Within r²SCAN+rVV10, amorphous Zn58Sn42 oxide (remark: a learned potential made the glass) is found to have a mean Born charge (O) of -2.07 e, a mean Born charge (Sn) of 3.99 e and a mean Born charge (Zn) of 2.19 e.
SbTeSe glass (atomic ratio Sb:Te:Se = 41:31:28) was studied in r²SCAN+rVV10 (remark: a learned potential made the glass), where its mean Born charge (Sb) equals 3.47 e, its mean Born charge (Se) equals -2.66 e and its mean Born charge (Te) equals -2.22 e.